Calculated properties

TiGeO4 (Pnc2), bismuth substitutional on titanium (BiTi), 1/4 substitution; r2SCAN meta-GGA (remark: doubtful: it includes the strain energy of another functional's geometry); substitutional energy 8.14 eV
NaLaZrTiO6 (P2/m); DFT (PBE) (remark: doubtful); hole effective mass (harmonic mean over directions) 1.600 m_0